DFT results

DFT (r2SCAN) predicts that Be3HgO4 (beryllium mercury oxide) (space group I-42m) has a formation energy of -2.03 eV per atom.
MACE-MPA-0 (machine-learned potential) gives C1 Hf2 Si1 (space group Pmmn) a formation energy of -0.66 eV per atom.
DFT-PBE gives Cr2MoO9 (space group Cmmm) a formation energy of -1.46 eV per atom.
PBEsol+D3(BJ) predicts that lithium orthoantimonate (Li3SbO4) (space group P-43m) has a formation energy of -1.36 eV per atom.
DFT-PBEsol gives NbAg intermetallic (space group Cmmm) a formation energy of 0.22 eV per atom.
TPSS predicts that tungsten triselenide (WSe3) (space group P6/mmm) (remark: doubtful: it includes the strain energy of another functional's geometry) has a formation energy of 0.20 eV per atom.
DFT (LDA) gives N1 O4 Sc1 (space group I4_1/amd) a formation energy of -1.79 eV per atom.
r²SCAN+D3(BJ)-ATM gives silver zinc tin sulfide (Ag2ZnSnS4) (space group I-4) a formation energy of -0.55 eV per atom.